DFT results

low-density non-crystalline InGaZnO4 (mass density 4.75 g/cm³), O atom (bonded to 1 In, 1 Ga and 1 Zn; to 1 In, 1 Ga and 2 Zn without the defect; 2.56 Å from the defect) at an O vacancy (charge 0; the missing O was bonded to 1 In, 1 Ga and 1 Zn; nearest metals In at 1.6 Å, Ga at 1.7 Å, Zn at 1.8 Å, In at 3.7 Å and Zn at 4.0 Å) / r²SCAN (remark: not checked against measurements; a learned potential made the glass; with the core hole its sign may differ) / O 1s XPS binding energy shift (initial-state approximation) referenced to the mean of all O sites in the defect-free film -0.44 eV / initial-state O 1s core-level shift (CLS) from the same atom's binding energy in the pristine structure -0.12 eV